Cu2O(100) with 5.6 bridging OH/nm² (model of native copper oxide), reaction [C2H5O]* + MoCl5 → Cl* + [C2H5O]MoCl4 at a full inhibitor layer of ethanol (bound by EtOH + OH* → C2H5O* + H2O; 5.6 per nm²), less one molecule per cell,, 1.43 nm² cell | optB88-vdW//r2SCAN+rVV10 (remark: not checked against measurements; other bonds change too) | overall energy change of reaction from isolated reactants to isolated products -0.72 eV
amorphous ternary oxide containing indium and zinc in a mole ratio of 1 to 1, O atom (bonded to 3 In and 1 Zn; 3.50 Å from the defect) at an O vacancy (charge 0; the missing O was bonded to 3 In and 1 Zn; nearest metals Zn at 1.8 Å, In at 2.0 Å, In at 2.5 Å, In at 2.7 Å and Zn at 2.8 Å) | LAK on r2SCAN geometries (remark: such values missed their lab check; a learned potential made the glass) | ¹⁷O quadrupolar coupling constant C_Q -3.46 MHz
gaseous SiH2(py), name: dihydrido(pyridine)silicon | ωB97M-V without VV10//ωB97X-D3(BJ) (remark: not checked against measurements) | orientationally averaged static electronic polarizability 16.6 Å3
initially bare TiN(100), then modified (added Cl: 11.2 per nm²), recoil ejection of Cl from the surface, kick along the outward normal to the Cl atom, which has 1 Cl-Ti bond to the surface and is outermost, 0.71 nm² cell at 0 K | r2SCAN+rVV10 on r2SCAN geometries (remark: not checked against measurements) | unrelaxed binding energy of Cl (cost of removal as a neutral atom, all atoms fixed) 3.61 eV
C* on Si-terminated CoSi2(111) with CO* preadsorbed at a coverage of 3.6 nm⁻², 1.12 nm² cell | rev-vdW-DF2 | nearest surface Co distance from adsorbate C 1.85 Å | nearest surface Si distance from adsorbate C 1.85 Å
monoclinic ZrO2, substitutional Cl impurity at the O site, charge 0, spin 1/2, on the O site with 3 Zr at a mean 2.09 Å, about C1 symmetry, nucleus: Zr with 7 O at 2.06 to 2.30 Å, 3.3 Å from the atom with the most spin | DD-PBE0 on HSE06 geometries (remark: hardly checked against measurements for such a metal; the orbital term is left out, and may be large; the isotropic part lacks core polarization) | ⁹¹Zr anisotropic hyperfine coupling constant b (A∥ = a + 2b) -0.76 MHz
amorphous TiO2, one Ne atom | r2SCAN on r2SCAN+rVV10 geometries (remark: not checked against measurements; a learned potential made the glass; in some cells the barrier is only a lower bound for its path, or the top is approximate, as no saddle converged) | median E_a for permeation (highest transition state on the easiest route through the glass vs. the free gas, n = 5 cells) 2.09 eV | median E_a for diffusion (highest transition state on the easiest route through the glass vs. the most stable site, n = 5 cells) 1.78 eV
wurtzite GaN with 8.33% Li and 16.7% Hf on the cation sublattice, stress-free, one quasi-random Ga36Hf8Li4N48 cell | PBEsol (remark: not checked against measurements) | unit-cell parameter a 3.260 Å | unit-cell edge c 5.187 Å